crystal & space group & method & remark & energy of mixing from ScPt2Ag and ScCo2Ag in the P4/mmm structure [meV/atom] \\
\hline
Sc2CoPt3Ag2 & Fmmm & r2SCAN+rVV10 & doubtful: the cell and its end members may not have kept one structure & 18.18 \\
orthorhombic Sc$_2$Co$_3$PtAg$_2$ intermetallic & Fmmm, No. 69 & LDA & doubtful: it includes the strain energy of another functional's geometry & 7.790 \\